Computed values

Within r2SCAN, CuCo2Hf3 [No. 123] is found to have an enthalpy of formation of -0.30 eV atom⁻¹.
Within HSE06, ErCsS2 [No. 194] (remark: 4f levels left out) is found to have a calculated minimum direct energy gap of 3.82 eV.
AuCs3Te2 [No. 167] was studied in HSE06, where its calculated E_gap equals 2.76 eV.
Within r2SCAN, AlCoVLi [No. 216] is found to have an electron effective mass for density of states calculations of 1.4 m_e, an effective density of states in the conduction band at 300 K of 4.3e+19 per cm³, an energy separation between the two lowest conduction bands of 0.39 eV, an effective mass of holes of 0.50 m_e, a valence band DOS mass of 1.6 m_e and an effective density of states for holes at T = 300 K of 5.1e+19 per cm³.
SnNi4Ca2Si [No. 164] was studied in r2SCAN, where its maximum ρλ over the transport axes equals 36.8 ×10⁻¹⁶ Ω m².
TlSeO2F [P21/m] was studied in r2SCAN+rVV10, where its enthalpy of formation equals -1.21 eV atom⁻¹.
Within r2SCAN, CaCuGe2 [Cmcm] is found to have an average interband ε₂ between 800 and 2500 nm of 20.
Bi3La6As2Se [No. 12] was studied in r2SCAN+rVV10, where its enthalpy of formation equals -1.64 eV atom⁻¹.
NiNbZr [No. 11] was studied in r2SCAN, where its ε_1 at 633 nm equals -6.8 and its imaginary part of the dielectric constant at a wavelength of 633 nm equals 28.
Within r2SCAN+rVV10 shifted to the HSE06 gap, MgFr2Te2 [No. 72] is found to have a n(0) of 2.11, a high-frequency dielectric constant ε_∞ of 4.44, a RI at 589 nm of 2.24, a long-wavelength refractive-index anisotropy of 0.043, a birefringence value (Δn) at λ = 589 nm of 0.053 and a constringence of 11.
Cs3AgTe2O8 [P-3m1] was studied in r2SCAN, where its Te 5p orbital occupancy per atom equals 1.4, its occupied Te 5p band center relative to the valence band maximum equals -4.31 eV, its O 2p orbital occupancy per atom equals 5.0 and its occupied O 2p band center relative to the valence band maximum equals -2.00 eV.
Within r2SCAN shifted to the HSE06 gap, Cu2BaO4 [No. 88] is found to have an ordinary refractive index at 589 nm of 2.77 and a refractive index along the c axis at 589 nm of 3.62.